Simulation summary

r²SCAN+rVV10 predicts that orthorhombic H2 Na4 O4 [Cmce] has a heat of formation of -1.35 eV atom⁻¹.
LAK gives hexagonal diamond silicon a heat of formation of 0.02 eV atom⁻¹.
LAK predicts that K2P3 [Fmmm] has a heat of formation of -0.59 eV atom⁻¹.
r²SCAN predicts that YPtSi2 [Immm] has a heat of formation of -1.05 eV atom⁻¹.
r²SCAN gives rhombohedral Cu1 Na1 S4 Sc2 [R3m] a heat of formation of -1.75 eV atom⁻¹.
r²SCAN+rVV10 gives AgBiOTe [P4/nmm] a heat of formation of -0.66 eV atom⁻¹.
PBE gives dolomite (calcium magnesium carbonate) a heat of formation of -2.16 eV atom⁻¹. In experiments on it, the formation enthalpy is -2324.5 kJ/mol (dolomite, 298 K).
r²SCAN predicts that rhombohedral Gd1 K1 Se2 [R-3m] has a heat of formation of -2.02 eV atom⁻¹.
r²SCAN gives tetragonal Al2 Sc1 Zr1 [P4/mmm] a heat of formation of -0.46 eV atom⁻¹.
PBE gives Ir3Be5 [Cmmm] a heat of formation of -0.52 eV atom⁻¹.
PBE gives triclinic Cl4 Lu2 S1 [P-1] a heat of formation of -2.14 eV atom⁻¹.
r²SCAN+U predicts that tetragonal Cl6 K2 Mn1 Ni1 [P4/mmm] has a heat of formation of -1.69 eV atom⁻¹.